First-principles data

r2SCAN gives orthorhombic SrCuScTe3 (space group #63) a computed band gap of 0.52 eV.
Boltzmann equation in the hybrid HSE06 gives cubic ordered Sr0.25Ca0.75O (space group #221) a proportion of lattice thermal conductivity due to interband phonon tunnelling at 300 K (Boltzmann transport, HSE06) of 3.70 %, a ratio of largest to smallest principal lattice thermal conductivity at 300 K from the phonon Boltzmann equation at the HSE06 level of 1.00, a lattice contribution to the thermal conductivity at 300 K, minimized over direction (Boltzmann equation, HSE06 hybrid functional) of 10.50 W/m·K, a mode-averaged relative phonon linewidth ⟨Γ/ω⟩ (HSE06 + BTE, 300 K) of 2.93 %, an orientationally averaged κph at T = 300 K from the BTE with HSE06 force constants of 10.50 W/m·K and an average lattice thermal conductivity at 300 K for a grain size of 20 nm (HSE06) of 3.78 W/m·K.
Boltzmann equation in the hybrid HSE06, with Sn's mass set to 47.9 gives monoclinic Sn(SeO3)2 (space group #14) (temperature: 300, grain: 50, mass of: Sn, mass: 47.9) a κl,avg (grain size 50 nm, T = 300 K, BTE/HSE06, mass of one species changed) of 2.83 W/m·K.
HSE06 predicts that triclinic Ca10InNb5O24 (space group #1) has a computed band gap of 4.65 eV.